[r2SCAN] HfCu2O4 (#2): largest atom-resolved magnetic moment = 0.61 μ_B, Js = 0.00 T, energy advantage of parallel spin alignment over the best alternative arrangement = -40 meV per magnetic atom
[r2SCAN] ZrCu2O4 (#74): largest atom-resolved magnetic moment = 0.71 μ_B, Js = 0.29 T, magnitude of the spin polarisation P at the Fermi energy = 99 %, energy advantage of parallel spin alignment over the best alternative arrangement = 10 meV per magnetic atom
[r2SCAN+U] Ni2Gd2O5 (#55): largest atom-resolved magnetic moment = 6.89 μ_B, Js = 0.00 T, energy advantage of parallel spin alignment over the best alternative arrangement = -53.4 meV per magnetic atom
[r2SCAN] Cr2GeC (#166): largest atom-resolved magnetic moment = 2.02 μ_B, Js = 0.00 T, magnitude of the spin polarisation P at the Fermi energy = 0.00 %, energy advantage of parallel spin alignment over the best alternative arrangement = -30 meV per magnetic atom
[r2SCAN+rVV10] RuBi2O5 (#14) (remark: the magnetic order is undecided): largest atom-resolved magnetic moment = 1.06 μ_B, Js = 0.23 T, magnitude of the spin polarisation P at the Fermi energy = 100 %, energy advantage of parallel spin alignment over the best alternative arrangement = 1 meV per magnetic atom
[r2SCAN] PdV5Sb3 (#193) (remark: the magnetic order is undecided): largest atom-resolved magnetic moment = 2.31 μ_B, Js = 0.34 T, magnitude of the spin polarisation P at the Fermi energy = 37 %
[r2SCAN+rVV10] TcClF3 (#44): largest atom-resolved magnetic moment = 1.64 μ_B, Js = 0.00 T, energy advantage of parallel spin alignment over the best alternative arrangement = -38.6 meV per magnetic atom
[r2SCAN] PtY2O5 (#71): largest atom-resolved magnetic moment = 0.59 μ_B, Js = 0.00 T, magnitude of the spin polarisation P at the Fermi energy = 0.00 %, energy advantage of parallel spin alignment over the best alternative arrangement = -22 meV per magnetic atom